{"compound": "CdI2-type HfS2", "system": "interstitial Fe atom (Fe_i)", "method": "DD-RSH-CAM", "remark": "this charge state isn't settled", "shortest Fe–S separation, defect charge +3 [Å]": 2.47, "shortest Fe–S separation, defect charge +2 [Å]": 2.54, "shortest Fe–S separation, defect charge +1 [Å]": 2.52}